Simulation summary

1. Zr3N2 (R-3m, No. 166): PBEsol (remark: without LO-TO splitting) highest phonon wavenumber at q = 0 (without LO–TO splitting) 492 1/cm
2. Nb3Au (Pm-3n): PET-OMat-S (machine-learned potential) (remark: without LO-TO splitting) highest phonon wavenumber at q = 0 (without LO–TO splitting) 234 1/cm
3. full-Heusler TiCo2Si: r2SCAN (remark: without LO-TO splitting) highest phonon wavenumber at q = 0 (without LO–TO splitting) 328 1/cm
4. MgGdCu2 (Fm-3m, No. 225): SevenNet-l3i5 (machine-learned potential) (remark: without LO-TO splitting) highest phonon wavenumber at q = 0 (without LO–TO splitting) 206 1/cm